First-principles data

When Sn3SiGeC3 (P3m1) is calculated with SCAN (remark: doubtful: it includes the strain energy of another functional's geometry), the energy of mixing from Sn3SiGe4 and Sn3SiC4 in the P3m1 structure is -166.2 meV/atom.